Simulation summary

Formula	Space group	Case	Functional	Result
GeSe (germanium selenide)	-	two-dimensional crystal, -0.5% biaxial strain in its plane	r2SCAN	energy relative to the unstrained structure 0.662 meV atom⁻¹; mean in-plane stress (σxx + σyy)/2 (negative in compression) -0.251 N/m
Ga2O3 (gallium oxide)	No. 148	-2.4% uniaxial strain along [0001]	GFN1-xTB (tight binding)	energy relative to the unstrained structure 2.897 meV atom⁻¹; uniaxial stress (tension positive) -3.589 GPa